First-principles data

Task: estimate the r2SCAN ΔSCF on r2SCAN+rVV10 geometries result for a surface Ta atom (bonded to 5 N, and to O of the adsorbate; 0.7 Å below the adsorbate-free surface's top heavy atom; one of 2 alike) beside intact adsorbed Mo(CO)6 on distorted, bare (100) slab of cubic TaN (0.65 nm⁻² coverage) (remark: its lab check passed, but had no case like this; the thin slab distorts; the surface is metastable, as it has a lower form; the slab is probably too thin, so it may be 0.4 eV off; its calibration, in a metal, may not carry over).
Answer: core-level Ta 4f7/2 binding energy (from the Fermi level, calibrated to one measured line) 24.11 eV